DFT results

We ran r²SCAN on tetragonal Nb$_{2}$Pd$_{3}$Ta (#123) and found that its E$_{f}$ is -0.3 eV/atom.
When cubic Ag$_{4}$PdYb (#216) is calculated with MACE-MPA-0 (machine-learned potential), the E$_{f}$ is -0.2 eV/atom.
We ran r2SCAN+rVV10 on monoclinic AlCu$_{2}$InO$_{4}$ (#12) and found that its V/N is 12 A^3/atom.
We ran MACE-MPA-0 (machine-learned potential) on orthorhombic AlNbRu (#63) and found that its bulk modulus B$_{0}$ is 171 GPa.
We ran PBEsol on monoclinic Cd$_{2}$MgSTe$_{2}$ (#8) (remark: doubtful) and found that its hole effective mass m$_{h}$* harmonically averaged over directions is 0.259 m_e.
When rhombohedral Mg$_{2}$Pb$_{3}$S$_{5}$ (#166) (uniaxially strained by +2% along [1$\bar{1}$00]) is calculated with r²SCAN, the average lateral strain is -0.588 %.
When cubic PPtSc (#216) is calculated with sX-LDA, the effective mass of electrons is 0.08 m_e.
When tetragonal CuN$_{2}$P (#122) (-2.4% biaxial strain parallel to (110), zero out-of-plane strain) is calculated with CAM-B3LYP, the theoretical energy gap is 6.5 eV.